Computed values

1. methylated amorphous SiO2 (a model of SiOCH), with 2.8 Si-CH3 and 1.4 OH per nm², reaction O-H* + Ru(EtCp)2 → O-Ru(EtCp)* + EtCpH (Ru(EtCp)2 = bis(ethylcyclopentadienyl)ruthenium) at a full inhibitor layer of butylphosphonic acid (bound by BuPO3H2 + OH* → PC4H10O3* + H2O; 0.7 per nm²), 1.45 nm² cell: r²SCAN+rVV10 (remark: one patch of a glass that a learned potential made; the slab may have a lower form) reacting H-C distance at the transition state 1.36 Å, reacting Ru-O distance at the transition state 2.14 Å, reacting O-H distance at the transition state 1.25 Å, reacting Ru-C distance at the transition state (shortest of 5) 2.17 Å, reacting Ru-C distance at the transition state (longest of 5) 2.97 Å